DFT results

Compound & Symmetry & Method & Result \\
\hline
orthorhombic CaZn$_2$AlSi & Imm2, no. 44 & r2SCAN & average net Bader charge per Ca atom 1.38 e; average net Bader charge per Zn atom -0.54 e; average net Bader charge per Al atom 1.30 e; average net Bader charge per Si atom -1.60 e \\
rhombohedral RhPt$_2$Ag & R-3m, no. 166 & r2SCAN & average net Bader charge per Rh atom 0.19 e; average net Bader charge per Pt atom -0.19 e; average net Bader charge per Ag atom 0.19 e \\
orthorhombic Ba$_5$Fe$_4$S$_{11}$ & Pmn2$_1$, no. 31 & r2SCAN+rVV10 & average net Bader charge per Ba atom 1.51 e; average net Bader charge per Fe atom 1.16 e; average net Bader charge per S atom -1.11 e \\
monoclinic Mo$_6$Ni$_3$IrN$_2$ & P2$_1$, no. 4 & r2SCAN & average net Bader charge per Mo atom 0.87 e; average net Bader charge per Ni atom -0.35 e; average net Bader charge per Ir atom -1.14 e; average net Bader charge per N atom -1.52 e \\
orthorhombic NaNp$_2$F$_9$ & Pnma, no. 62 & r2SCAN+U & average net Bader charge per Na atom 0.93 e; average net Bader charge per Np atom 2.89 e; average net Bader charge per F atom -0.75 e \\
hexagonal SrMgAg & P-62m, no. 189 & r2SCAN & average net Bader charge per Sr atom 1.29 e; average net Bader charge per Mg atom 0.90 e; average net Bader charge per Ag atom -2.19 e \\
rhombohedral AuSnS$_2$ & R-3m, no. 166 & r2SCAN+rVV10 & average net Bader charge per Au atom 0.16 e; average net Bader charge per Sn atom 1.35 e; average net Bader charge per S atom -0.75 e \\
LaCo13 & Fm-3c & r2SCAN & average net Bader charge per La atom 1.58 e; average net Bader charge per Co atom -0.12 e \\